| Crystal | Symmetry | Case | Theory | Remark | Result |
|---|---|---|---|---|---|
| H_Ni substitutional defect 0.7 Å beneath the Ni-terminated (100) surface of δ-Ni2Si | - | cell axes b < a < c, H displaced to one side of the vacancy, counting the cost of forming it | r2SCAN+rVV10 on rescaled rev-vdW-DF2 geometries | the same calculation in rev-vdW-DF2 missed its lab check on pure metals | energy of segregation from the corresponding site 3.8 Å deep to this site (negative if favorable) -1.20 eV |
| ZnS | F-43m | interstitial Li at the intrinsic stacking fault on (111), charge +1 | r²SCAN | not checked against measurements | minimum segregation energy over sites in the planar fault, for the side of the polar fault on which the defect has the lower energy, negative if bound to the fault 0.046 eV; dopant segregation energy at the most favorable site near the fault, taken from the side of the polar fault with the lower dopant energy, negative values meaning segregation is favored 0.014 eV |
| cubic NiAl | Pm-3m | substitutional Fe on the Ni sublattice at an anti-phase boundary on (110), shift vector 1/2[1-11], laterally offset from the ideal fault structure | PBEsol on r2SCAN geometries | not checked against measurements; this method finds another magnetic state | segregation energy at the site closest to the fault plane (negative = bound) 0.200 eV; fault segregation energy on the r2SCAN ground-state site near the fault, not the most stable site in this method, negative means binding 0.004 eV |
| cubic Au | Fm-3m | Hf_Au at the (111) CTB | PBEsol on rescaled r2SCAN geometries (VASP) | not checked against measurements | segregation energy at the site closest to the fault plane (negative = bound) 0.042 eV; segregation energy at the lowest-energy site near the fault (negative = bound) -0.005 eV |
| cubic ZrN | Fm-3m | substitutional Ru on the Zr site at the coherent (111) twin boundary with the mirror plane on the cation layer | PBEsol on r2SCAN geometries | not checked against measurements; the reference site may not be converged; a lower structure may be missing | segregation energy at the site closest to the fault plane (negative = bound) -0.553 eV |
| cubic C | Fd-3m | O_C at the (111) CTB, charge state 0 | r²SCAN | not checked against measurements | segregation energy at the site closest to the fault plane (negative = bound) -0.066 eV; segregation energy at the lowest-energy site near the fault (negative = bound) -0.229 eV; Δγ per 1% of sites (dilute random solution estimate) -6.7 mJ/m² |
| substitutional P at the Si site 2.1 Å below the Sc-terminated ScSi(010) surface | - | lattice constants c < a < b | BEEF-vdW on rescaled rev-vdW-DF2 geometries | the same calculation in rev-vdW-DF2 missed its lab check on pure metals; run without spin, though it may be magnetic; reference state: run without spin, though it may be magnetic | energy of segregation from the corresponding site 5.4 Å deep to this site (negative if favorable) 0.03 eV |
| Co substituting for one Ru atom at a depth of 3.0 Å in Ru(10-10) | - | - | rev-vdW-DF2 | this method missed its lab check on pure metals; its moment differs between functionals, so its structure may too; a lower magnetic state may have been missed; reference state: its moment differs between functionals, so its structure may too; reference state: a lower magnetic state may have been missed | energy of segregation from the corresponding site 4.6 Å deep to this site (negative if favorable) 0.08 eV |
| hexagonal SiC | P6_3mc | S occupying the C lattice site at a (4,4)-type quadruple Shockley fault lying in the (0001) plane, 4H, Zhdanov sequence towards the Si face, q = 0 | r2SCAN (VASP) | not checked against measurements; the charge may not stay on the guest; a lower structure may be missing | segregation energy at the site closest to the fault plane (relative to the bulk hexagonal site, negative if bound) -0.367 eV; segregation energy at the most stable site near the fault (relative to the bulk hexagonal site, negative if bound) -0.605 eV |
| Ta in place of one Co atom 1.9 Å below the Co/Si-terminated CoSi2(110) surface | - | Ta relaxes off the site | RPBE on rescaled rev-vdW-DF2 geometries | the same calculation in rev-vdW-DF2 missed its lab check on pure metals; metastable, as the impurity lies lower away from the site; reference state: metastable, as the impurity lies lower away from the site | energy of segregation from the corresponding site 3.8 Å deep to this site (negative if favorable) -0.49 eV |
| Hf | P63/mmc | As on Hf's site at the I2 stacking fault on (0001) | r²SCAN | not checked against measurements | segregation energy at the site closest to the fault plane (negative = bound) -0.465 eV |
| cubic Ge | Fd-3m | O_Ge at the (111) intrinsic stacking fault, charge state 0 | r2SCAN (VASP) | not checked against measurements | segregation energy at the site closest to the fault plane (negative = bound) -0.135 eV; Δγ per 1% of sites (dilute random solution estimate) -6.9 mJ/m² |